Computed values

With r²SCAN, we obtain for an Os contact to c-BN(001) an interface energy of 5.37 J/m².
Calculations on ScRu on CdTe(001) with r²SCAN yield an interface energy of -0.45 J/m².
With r²SCAN, we obtain for CuAl on InGaAs2(110) an interface energy of 0.96 J/m².
With r²SCAN, we obtain for TiSb2 on AlGaN2(0001) an interface energy of -0.20 J/m².
With r²SCAN, we obtain for a Mg2Cu contact to ZnO(000-1) an interface energy of -3.54 J/m².
With r²SCAN, we obtain for a Ni contact to 3C-SiC(100) an interface energy of 1.16 J/m².
With r²SCAN, we obtain for a ReO3 contact to 3C-SiC(110) an interface energy of -2.18 J/m².
With r²SCAN, we obtain for a Lu5Si3 contact to Si(100), with segregated Li an interface energy of 0.79 J/m².
With r²SCAN, we obtain for a ScB12 contact to F-terminated diamond(100) an interface energy of -1.99 J/m².
Calculations on TiSi2 on InP(001) with r²SCAN yield an interface energy of 1.08 J/m².
Calculations on a ScPt contact to SiGe(110) with r²SCAN yield an interface energy of 0.44 J/m².
With r²SCAN, we obtain for a VB2 contact to Cd2SeTe(001) an interface energy of 1.85 J/m².
With r²SCAN, we obtain for YPt2 on Ge(001) an interface energy of 0.31 J/m².
Calculations on a Ta2Se contact to InGaP2(001) with r²SCAN yield an interface energy of -0.18 J/m².
With r²SCAN, we obtain for Re on CdTe(001) an interface energy of 1.72 J/m².
With r²SCAN, we obtain for a Re contact to InAlAs2(001) an interface energy of 1.48 J/m².